DFT results

[r²SCAN] orthorhombic LaNiZn (Pnma): shear modulus = 17 GPa, Young's modulus of elasticity = 46 GPa
[r2SCAN+U+rVV10] trigonal NiReSbO₇ (P-3): shear modulus = 37 GPa, Young's modulus of elasticity = 92 GPa
[PBEsol] tetragonal AcRu₂Ge₂ (I4/mmm): shear modulus = 66 GPa, Young's modulus of elasticity = 166 GPa
[r²SCAN] tetragonal Cu₂GaAlTe₄ (I-4): shear modulus = 28 GPa, Young's modulus of elasticity = 71 GPa
[r²SCAN] NaBaScMoO6 (F-43m): shear modulus = 83 GPa, Young's modulus of elasticity = 210 GPa
[r2SCAN+U] Ga3CrO6 (I-4m2): shear modulus = 82 GPa, Young's modulus of elasticity = 212 GPa
[r²SCAN] tetragonal Mn₄BAs₂ (I4/mcm): shear modulus = 48 GPa, Young's modulus of elasticity = 106 GPa
[r²SCAN] orthorhombic La₃GaOS₅ (Pnma): shear modulus = 41 GPa, Young's modulus of elasticity = 105 GPa
[r²SCAN] orthorhombic YNiGe₂ (Cmcm): shear modulus = 45 GPa, Young's modulus of elasticity = 119 GPa
[r²SCAN] orthorhombic CoP (Pnma): shear modulus = 118 GPa, Young's modulus of elasticity = 296 GPa
[r2SCAN+U] Fe2RhBO6 (Pna21): shear modulus = 93 GPa, Young's modulus of elasticity = 244 GPa
[r²SCAN] orthorhombic Gd₃AlS₆ (Cmc2₁): shear modulus = 31 GPa, Young's modulus of elasticity = 81 GPa
[r²SCAN] orthorhombic ReB (Pnma): shear modulus = 135 GPa, Young's modulus of elasticity = 363 GPa
[r2SCAN+rVV10] defect pyrochlore TlNbO₃: shear modulus = 82 GPa, Young's modulus of elasticity = 207 GPa
[r²SCAN] cubic TbFe₄P₁₂ (Im-3): shear modulus = 128 GPa, Young's modulus of elasticity = 305 GPa
[r²SCAN] Os2B (P63/mmc): shear modulus = 212 GPa, Young's modulus of elasticity = 538 GPa
[r²SCAN] rhombohedral KB₄O₆ (R-3): shear modulus = 33 GPa, Young's modulus of elasticity = 82 GPa
[r²SCAN] tetragonal CaLa₂O₂ (I4/mmm): shear modulus = 19 GPa, Young's modulus of elasticity = 46 GPa
[r²SCAN] monoclinic Co₃Ir (P2/m): shear modulus = 79 GPa, Young's modulus of elasticity = 213 GPa
[r²SCAN] YNb4S8 (P63/mmc): shear modulus = 48 GPa, Young's modulus of elasticity = 119 GPa
[r²SCAN] monoclinic Co₂OsGe₂As₄ (P2₁/c): shear modulus = 101 GPa, Young's modulus of elasticity = 247 GPa
[r²SCAN] HfZr2Al12C12 (P-31m): shear modulus = 138 GPa, Young's modulus of elasticity = 332 GPa
[r2SCAN+rVV10] orthorhombic TlYZnS₃ (Cmcm): shear modulus = 16 GPa, Young's modulus of elasticity = 43 GPa
[r2SCAN+rVV10] rhombohedral Sc₂PdSb₂ (R3m): shear modulus = 42 GPa, Young's modulus of elasticity = 110 GPa